DFT results

amorphous oxide of In and Zn in the atomic ratio 1:1, O atom (neighbours Zn at 2.05 Å (which has 4 O), In at 2.11 Å (4 O), Zn at 2.14 Å (5 O), Zn at 2.14 Å (5 O); 2.36 Å from the defect) at an O vacancy with one H 4.6 Å away (charge -1; as H on metal; the missing O was bonded to 3 In and 1 Zn; the metals nearest to the vacant site are In at 1.7 Å, In at 2.3 Å, In at 2.5 Å, In at 2.5 Å and Zn at 3.5 Å); LAK on r²SCAN geometries (remark: such values missed their lab check; a learned potential made the glass; it may ionize in a larger cell; metals trap two of the electrons, and in HSE06 such forms are almost never as stable as charge +1); quadrupole coupling C_Q of ¹⁷O: -3.12 MHz; field-gradient asymmetry η: 0.75
rutile germanium dioxide, (Si_Ge + Al_Ge) complex, ground-state structure at each charge state q; DD-r²SCAN (remark: the supercell may bias an open shell's anisotropy; not checked against measurements); lowest principal value of the elastic dipole (positive if it expands the crystal) (charge 0): -9.4 eV; middle principal value of the elastic dipole (positive if it expands the crystal) (charge 0): -7.2 eV; highest principal value of the elastic dipole (positive if it expands the crystal) (charge 0): -2.8 eV
diamond-cubic germanium, Mo_Ge defect, at the measured lattice, charge 0, spin 1, about Td symmetry, nucleus: Ge with 3 Ge at 2.45 Å and 1 Mo at 2.49 Å, 2.49 Å from the atom with the most spin, mean of 4 alike; r²SCAN on HSE06 geometries (remark: the isotropic part lacks core polarization); isotropic ⁷³Ge hyperfine coupling a: 14.1 MHz; axial ⁷³Ge hyperfine coupling b (A∥ = a + 2b): 0.89 MHz
unsupported 8-cation-layer (101) slab cleaved from ferroelectric o-Hf0.5Zr0.5O2 (Pca21), polarization along the c axis, alternating Hf/Zr layers, coverage of 1 HCl per 37 Å² on each surface; r²SCAN on r²SCAN+rVV10 geometries (remark: not checked against measurements; includes the effect of the field from its faces' net charge; it may have no barrier to the lower form; only metastable); excess energy per surface area (mean of both faces, relative to the crystal and free HCl at 0 K): 0.780 J/m²; energy relative to the bulk monoclinic (P21/c) phase and free HCl at 0 K: 278.5 meV per cation
hafnium oxide (space group Pca2_1, no. 29), (V_O + Al_Hf) complex, charge +2, spin 1/2, on the O site with 4 Hf at a mean 2.18 Å, about C1 symmetry, nucleus: Hf with 6 O at 2.00 to 2.20 Å, 3.24 Å from the atom with the most spin; PBEsol on HSE06 geometries (remark: the electron may be partly the host's own; the isotropic part lacks core polarization); isotropic ¹⁷⁷Hf hyperfine coupling a: -3.26 MHz; axial ¹⁷⁷Hf hyperfine coupling b (A∥ = a + 2b): -0.12 MHz
reaction intermediate (RhCl3 + GeH2 → Rh(GeH2Cl)Cl2, insertion, gas phase), singlet, with both the reactant and the product bonds; ωB97X-D3(BJ); total Hirshfeld charge on the first reactant's atoms: -0.28 e
Mg:Hf0.25Zr0.75O2 in the antipolar Pbca phase, 6.25 cation% Mg, with compensating V_O on 3.12% of O sites, fully relaxed, single Zr23Hf7Mg2O62 SQS; HSE06 on r²SCAN+rVV10 geometries (remark: not checked against measurements); energy relative to the polar Pca21 phase: -4.7 meV per formula unit
orthorhombic Hf0.5Zr0.5O2(100) on amorphous SiO2, Zr atom (bonded to 6 O at 1.99 to 2.47 Å; 2.3 Å from the defect's centre; 1.5 Å into the orthorhombic Hf0.5Zr0.5O2 from the interface) at an O vacancy (charge +2; 0.4 Å into the orthorhombic Hf0.5Zr0.5O2 from the interface) in a stack; PBEsol ΔSCF on HSE06 geometries (remark: atoms' shifts narrowly missed their lab check; one small model of the interface; the alloy is an ordered stand-in); core-level Zr 3d binding-energy shift (relative to the mean line inside the orthorhombic Hf0.5Zr0.5O2 without the defect): 0.78 eV; initial-state part of the Zr 3d shift (relative to the mean line inside the orthorhombic Hf0.5Zr0.5O2 without the defect): 0.73 eV; final-state (screening) part of the Zr 3d shift (relative to the mean line inside the orthorhombic Hf0.5Zr0.5O2 without the defect): 0.05 eV
clean (10-10) face of InN, reaction Ga(C2H5)3(g) → Ga(C2H5)2* + C2H5* (dissociative adsorption; Ga(C2H5)2 goes to the N atom and C2H5 to the In atom) at two top atoms that face each other across a trough (bare In and bare N), in-plane supercell area 1.61 nm²; HSE06-D3(BJ)//r²SCAN+rVV10 (remark: not checked against measurements); adsorption energy before reaction (negative if bound): -2.38 eV; reaction energy (from the separated reactants to the product): -2.62 eV
F diffusion along the Σ3 (111)[1-10] symmetric tilt grain boundary in fcc Ir; r2SCAN meta-GGA (remark: this method missed its lab check); segregation energy from its most stable site in bulk Ir (negative if bound): -0.27 eV
SiH2CH3* on CO-precovered Si-terminated t-MoSi2(112) (9.7 CO per nm²), slab cell with a surface area of 1.24 nm²; rev-vdW-DF2 (remark: the surface itself rearranges; an adsorbed state may be short-lived; the layer has a lower arrangement that the search missed; may include a further rebuilding of the surface); shortest bond from adsorbate Si to surface Si: 2.41 Å; C-H bond length within the adsorbate: 1.10 Å; C-Si bond length within the adsorbate: 1.87 Å; Si-H bond length within the adsorbate: 1.49 Å
amorphous 10:1:1 indium-gallium-zinc oxide, In atom (bonded to 6 O at 2.07 to 2.30 Å), sample 6, generated by quenching, no defect introduced; r2SCAN meta-GGA (remark: such values missed their lab check, which had only other elements; a learned potential made the glass); quadrupole coupling C_Q of ¹¹⁵In: -224 MHz; field-gradient asymmetry η: 0.75
reaction Ni(CH2CHCH2)(Cp)* → Ni(cyclo[CCHCHCHCH])(CH2CHCH2)* + H* on Si-terminated NiSi2(111) precovered with 15.6 Si per nm², slab cell with a surface area of 1.15 nm²; rev-vdW-DF2 (remark: the barrier may be far too high, as the path may not begin at the reactant's lowest pose; the surface itself rearranges; the layer rearranges into a lower form than its reference); C-H distance in the transition state (breaking bond): 1.62 Å; magnitude of the transition state's imaginary frequency (rigid slab): 636 cm-1; net Bader charge on the adsorbate in the transition state: -0.32 e; zero-point correction to the forward barrier: -0.15 eV
lone Au atom adsorbed on Ta(110) with both in-plane lattice constants expanded by 1.5%; r²SCAN+rVV10 (remark: this method missed its lab check on metal adatoms); adsorption energy from the free atom (negative if bound): -4.773 eV
second saddle point along the reaction path for Y–O bond rupture by HCl in water-solvated YCl2(H2O)-OY(OH)2(H2O) (cluster model for Y2O3), 3 further explicit waters, etchant at 1 mol/L, its parts already together, a path on which the metal first binds the new group; at this point: Y-O breaks; ωB97M-V/SMD//B3LYP-D4; Y-O Wiberg bond order (bond to the leaving group): 0.09; intrinsic atomic orbital charge on the central Y: 1.16 e; intrinsic atomic orbital charge on the leaving O: -0.84 e
SiC (space group P63mc), Al on Si's site at the C core of the Frank partial of vacancy type, 4H polytype, Burgers vector 1/4[0001], line along ⟨11-20⟩, fault plane (0001), lowest core structure found, one defect per 12.3 Å of line; r2SCAN meta-GGA (remark: this method missed its lab check in Si); binding energy to the dislocation (positive if they attract, charge -1): 0.81 eV
wurtzite beryllium oxide, (H_i + V_O) complex, charge +1, atom: Be with 3 O at 1.58 Å, 1.9 Å from the defect; PBEsol ΔSCF on r²SCAN geometries (remark: such values missed their lab check, which had only other elements; the H fills the vacancy); core-level Be 1s binding-energy shift (relative to the perfect crystal): 1.07 eV
hydroxylated α-Al2O3(0001) surface with 15.3 bridging OH groups per nm², C atom (in a molecule with no bond to the surface; bonded to 3 H and C) of intact adsorbed butanal, surface concentration Γ = 0.73 nm⁻²; r²SCAN on r²SCAN+rVV10 geometries; Bader charge of C (ground state): 0.06 e; Bader charge of C (with the core hole, counting its charge): -1.10 e; adsorbate's gain of Bader electrons with the core hole (which overstates the charge transfer): 0.07
initially bare Cu(100), after adsorbing 7.9 S per nm², 1.01 nm² cell; RPBE//r²SCAN+rVV10 (remark: r2SCAN+rVV10 missed its lab check on level shifts); work function: 5.52 eV; change in work function from the unmodified surface: 1.18 eV
product complex of the gas-phase silylation YCp3 + SiH4 → Y(SiH3)Cp2 + CpH, spin singlet; PW6B95-D3(BJ)//ωB97X-D3(BJ) (remark: not checked against measurements); enthalpy at 298 K relative to the separated reactants: 98.5 kJ/mol
wurtzite GaN (space group P63mc), Ge on Ga's site next to a vacancy of N, charge +1, spin 1/2, about C3v symmetry, nucleus: Ga with 3 N at 1.94 Å, 3.19 Å from the atom with the most spin, mean of 3 alike; r²SCAN on HSE06 geometries (remark: the isotropic part lacks core polarization; in a test radical the isotropic part was over 25% off the all-electron value); isotropic ⁶⁹Ga hyperfine coupling a: 294 MHz; axial ⁶⁹Ga hyperfine coupling b (A∥ = a + 2b): 16.8 MHz
monoclinic (P21/c) HfO2 with Y on 12.5% of the cation sites and W on 6.25% of the cation sites, stress-free, one quasi-random Hf26Y4W2O64 cell; r²SCAN+rVV10 (remark: not checked against measurements); shortest edge of the pseudocubic cell: 5.120 Å; middle edge of the pseudocubic cell: 5.209 Å; longest edge of the pseudocubic cell: 5.272 Å
α-cristobalite SiO2(101) with 4.9 single silanols per nm², reaction O-H* + GeCl4 + NH3 → O-GeCl3* + NH3·HCl (first ligand exchange), 1.63 nm² cell; RPBE//r²SCAN+rVV10 (remark: r2SCAN+rVV10 missed its lab check on barriers); activation barrier (from the adsorbed state): 0.39 eV; transition-state energy (relative to the separated reactants): 0.24 eV; reverse barrier (from the adsorbed products): 0.46 eV
the aqueous cleavage of the Ge-Ge bond of GeH2(GeH3)-GeH3 (a cluster model of germanium) by OH⁻, 6 further explicit waters, etchant at 1 mol/L, direct path with no adduct; B3LYP-D4/C-PCM (remark: this method missed its lab check; ωB97M-V's barriers for Ge and SiGe are far above those from measured etch rates); Gibbs energy rise at 25 °C (between the two points that set ωB97M-V's barrier): 112.2 kJ/mol